Calculated properties

MgFe3B8O16 [C2] by r2SCAN+U => total magnetic moment per atom 0.00 μB per atom
Heusler Cu2HfAl [Fm-3m] by PBE => total magnetic moment per atom 0.00 μB per atom
trigonal Cu2OsZr2Li [P-3m1] by r2SCAN => total magnetic moment per atom 0.00 μB per atom
orthorhombic FeRb2Te2 [Ibam] by r2SCAN => total magnetic moment per atom 0.00 μB per atom
GdTh2Sb3 [P63/mmc] by r2SCAN+rVV10 (remark: the magnetic order is undecided) => total magnetic moment per atom 0.00 μB per atom
Rb3VNF5 [I4/m] by r2SCAN+U => total magnetic moment per atom 0.00 μB per atom
trigonal ordered Hg0.5Cd0.5Se [P3221] by r2SCAN => total magnetic moment per atom 0.00 μB per atom
monoclinic TcOsO4 [P21] by r2SCAN => total magnetic moment per atom 0.00 μB per atom
monoclinic SrB4O7 [Cm] by r2SCAN => total magnetic moment per atom 0.00 μB per atom
cubic NaClO4 [P-43m] by r2SCAN => total magnetic moment per atom 0.00 μB per atom
trigonal Bi2Cd2Rb [P-3m1] by LDA => total magnetic moment per atom 0.00 μB per atom
tetragonal AuCuI4 [P42/m] by HSE06 => total magnetic moment per atom 0.00 μB per atom
monoclinic LaSe2 [P21/c] by r2SCAN => total magnetic moment per atom 0.00 μB per atom
tetragonal AuTlF4 [I4/mcm] by r2SCAN+rVV10 => total magnetic moment per atom 0.00 μB per atom
orthorhombic CuN2I [Pmn21] by r2SCAN => total magnetic moment per atom 0.00 μB per atom
trigonal Pb2P2Se6 [P-31c] by r2SCAN+rVV10 => total magnetic moment per atom 0.00 μB per atom